DFT results

Compound  Theory  Remark  n-type Schottky barrier [eV]  p-type Schottky barrier [eV]
TaB2 (0001) (P6/mmm) deposited on InF3 (0001) (R-3c)  r2SCAN+rVV10 with HSE06 band edges  this method failed a lab check: a barrier's change between two metals on one substrate  1.09  5.34
Pt (100) (Fm-3m) deposited on SrZrO3 (101) (Pnma)  r2SCAN+rVV10 with HSE06 band edges  this method failed a lab check: a barrier's change between two metals on one substrate  2.66  2.65
YGa2 (10-11) (P6/mmm) deposited on CdGeAs2 (110) (I-42d)  r2SCAN+rVV10 with HSE06 band edges  this method failed a lab check: a barrier's change between two metals on one substrate  -0.226  0.679
P-6m2 MoP(0001) on R-3c Al2O3(0001), fit 2  r2SCAN+rVV10 with HSE06 band edges  this method failed a lab check: a barrier's change between two metals on one substrate  4.13  4.06
Fm-3m NiSi2(110) on Fd-3m C(100), fit 3  r2SCAN+rVV10 with HSE06 band edges  this method failed a lab check: a barrier's change between two metals on one substrate  4.47  0.836
Ir (100) (Fm-3m) deposited on CaS (100) (Fm-3m)  r2SCAN+rVV10 with HSE06 band edges  this method failed a lab check: a barrier's change between two metals on one substrate  0.933  2.46
VN (100) (Fm-3m) deposited on YPtSb (100) (F-43m)  r2SCAN+rVV10 with HSE06 band edges  this method failed a lab check: a barrier's change between two metals on one substrate  0.764  -0.122
Mo2N (001) (I4_1/amd) deposited on BeS (100) (F-43m)  r2SCAN+rVV10 with HSE06 band edges  this method failed a lab check: a barrier's change between two metals on one substrate  1.66  2.41